Calculated properties

orthorhombic Al4CuNbTi2 (space group Pmmm) by SevenNet-0 (machine-learned potential) (remark: without LO-TO splitting) => top optical phonon 298 cm-1
orthorhombic In3Ni3Rh3ScY2 (space group Imm2) by DFT-r2SCAN => mean distance from Y to its 8 nearest neighbours 2.859 Å
monoclinic Na2HPS4 (space group Cm) by DFT-PBEsol => mean electron mass 1.00 m_e
orthorhombic GaAgSc (space group Imm2) by r2SCAN+SOC => volume 18 Å³/atom
cubic RuLaRa2O6 (space group Fm-3m) by DFT-PBEsol (remark: not the ground state) => energy of formation -2.4 eV/atom
orthorhombic MgAg2GeS2Te2 (space group Fmm2) by PET-OMat-S (machine-learned potential) => lowest optical phonon at the zone centre (negative if imaginary) 26.78 cm⁻¹
Ru2Si (space group P-62m) by BEEF-vdW => volume 14 Å³/atom
tetragonal CaSrO2 (space group I4_1/amd) by DFT-r2SCAN => density 4.244 g/cm³, mean distance to the nearest neighbour 2.420 Å, lattice constant a 5.011 Å, lattice constant c 9.952 Å, shortest distance from Ca to another atom 2.391 Å
MgCd4Se3S2 (space group C2) by vdW-DF3-opt2 => volume 27 Å³/atom
monoclinic WVSb4 (space group Cm) by DFT-PBEsol => elastic Debye temperature 324.6 K
BiSbSeTe2 (space group P2/m) by r2SCAN+rVV10 => computed band gap 0.3 eV
rhombohedral Zn4MgSe3Te2 (space group R3m) by DFT-HSE06 => computed band gap 1.7 eV